Simulation summary

With HSE, we obtain for Cl on O's site next to Sr on Zr's site in monoclinic ZrO2 (P21/c) (charge -2, spin 1/2, on the O site with 3 Zr at a mean 2.09 Å, about C1 symmetry, nucleus: Zr with 6 O at 2.03 to 2.30 Å and 1 Cl at 2.49 Å, with the most spin) (remark: hardly checked against measurements for such a metal; the orbital term is left out, and may be large; the isotropic part lacks core polarization) an axial hyperfine parameter b of ⁹¹Zr (defined by A∥ = a + 2b) of 10.0 MHz.